Computed values

RuRhGa2 (#225), Va_Rh (q = 0) defect, 32-atom cell, from the pure elements / MACE-MPA-0 (machine-learned potential) / formation enthalpy 1.71 eV
Zr2TiPdSi4 (#6), Ga_Si defect (site 2 of 4), 25% Ga / RPBE / N(E) within ~0.4 eV of E_F 0.567 states/eV per atom
rock-salt PbTe, Va_Pb (q = 0) defect, 32-atom cell, Te-rich / LDA / formation enthalpy 1.32 eV
AlN, 2D sheet / LDA / conduction band minimum below the vacuum level 1.99 eV
Ge4SSe3, sheet / PBEsol / VBM depth below vacuum 4.31 eV
Nb4TaC3N2 (#38) / PET-MAD-S 1.6 (machine-learned potential) / Voigt–Reuss–Hill shear modulus 135.8 GPa / E_Hill 344.5 GPa / maximum zone-centre phonon frequency ω_max of the modelled cell 579.6 1/cm / E_mix (ref. Nb4TaN5 and Nb4TaC5, both Amm2) -60.72 meV/atom
TiAsCl (#156), 2D sheet, 1 layer / HSEsol / computed bandgap 1.27 eV
Cd6SSe3Te2 (#156), Ga_Cd defect (site 6 of 6), 5.56% Ga / r2SCAN / computed largest eigenvalue gap in the neighborhood of the Fermi level 0.424 eV / computed gap between the highest occupied and lowest unoccupied levels 0.000 eV
Si2CGe (P3m1), neutral Si-on-Ge antisite (site 1 of 2), 32-atom cell / GFN1-xTB (tight binding) / N(E) within ~0.4 eV of E_F 0.066 states/eV per atom
Ga2NP (#160) / WC (remark: doubtful) / N(E) within ~0.4 eV of E_F 0.065 states/eV per atom
wurtzite AlAs (P63mc), neutral As vacancy, 72-atom cell, Al-rich / PBEsol (remark: doubtful) / formation enthalpy 2.95 eV
LaBiAl2O6 (I-42m) / PBE / maximum zone-centre phonon frequency ω_max of the modelled cell 718.9 1/cm
ordered Hg0.5Mg0.5Te (#160) / PBEsol / E_form -0.48 eV per atom
wurtzite ZnTe (#186), (10-10) face, 7.4 Å film / PBE+D3(BJ) / VBM depth below vacuum 5.12 eV [lab value: ZnTe (F-43m): ionisation energy 5.79 eV]
omega-Ti, (0001) face, 6.5 Å film / MEAM (force field) / γ_surf 1.87 J m⁻² [lab value: Ti (phase not stated): mean surface energy 1.7 J/m² (high temperature, printed temperature unit doubtful)]
KCl, (001) face, 15.6 Å film / PBE / computed min. direct gap 5.165 eV [lab value: bulk KCl (Fm-3m): band gap 8.68 eV (from Wannier series limit, n=1 and 2 lines, optical exciton series)]
rutile HfO2 (#136) / PBE0@PBE / computed largest eigenvalue gap in the neighborhood of the Fermi level 6.582 eV / computed gap between the highest occupied and lowest unoccupied levels 6.582 eV [lab value: HfO2 (monoclinic, P21/c): band gap 5.8 eV]
Ge2Si3C3Sn2 (#156) / PBE+D3(BJ) / N(E) within ~0.4 eV of E_F 0.096 states/eV per atom
GeSi2O6 (#5), H_O defect (site 2 of 3), 4.17% H / LDA / net spin magnetization integrated over the cell 1 μ_B / largest single-site spin moment (m_max) 0.206 μ_B
zinc-blende GaN (F-43m), (110) surface, 11.0 Å film / PBEsol+D3(BJ) (remark: doubtful: it includes the strain energy of another functional's geometry) / γ_surf 2.49 J m⁻²
Ta2WMoP4 (#38), O_P defect (next to 1 Mo, 4 Ta and 1 W), 1 in 12 / PBEsol / substitution energy E_sub 0.05 eV
ordered In0.75Ga0.25P (#160), Ge_Ga defect, 1 in 4 / PBE / a-axis length 4.157 Å / lattice parameter c 40.48 Å / average distance from the impurity site to the 4 nearest atoms 2.499 Å / volume change per atom 0.770 %
TiIrSi2 (#11), (010) face, 6.0 Å film / PET-MAD-S 1.6 (machine-learned potential) / γ_surf 1.53 J m⁻²
AlIr (R-3m), (11-20) surface, 4.2 Å film / PBE (remark: doubtful) / N(E) within ~0.2 eV of E_F 1.102 states/eV per atom
TiPBr (Pmmn), sheet, 1 layer / PBE+D3(BJ) / work function 5.45 eV
GeBiSbTe4 (#160), 2D sheet, 2 layers / LDA (remark: doubtful) / conduction band minimum below the vacuum level 4.40 eV
ordered Cd0.5Mg0.5Te (#156), (11-20) face, 6.9 Å film / PBEsol / mean nearest-neighbor separation 2.748 Å / slab thickness between the outermost nuclei 4.968 Å / minimum distance between any two atoms 2.720 Å
ordered Sn0.75Ge0.25Te (#160) / PBE (remark: doubtful: it includes the strain energy of another functional's geometry) / E_form -0.21 eV per atom
MnP-type IrSi, (001) face, 9.4 Å film / PBE (remark: doubtful: it includes the strain energy of another functional's geometry) / γ_surf 2.41 J m⁻²
Cd3HgZnTe5 (R3m) / PET-OMAD-S (machine-learned potential) / cell volume per atom 33.0 Å³/atom
Ta5NbN6 (#8) / r2SCAN+rVV10 (remark: doubtful) / N(E) within ~0.4 eV of E_F 0.100 states/eV per atom
ordered Sn0.5Si0.5O2 (#20), (110) face, 15.3 Å film / PBEsol / VBM depth below vacuum 8.31 eV